- SrCa3Ge4O12 (space group Pm): SevenNet-l3i5 (machine-learned potential) formation energy from the elements -2.21 eV per atom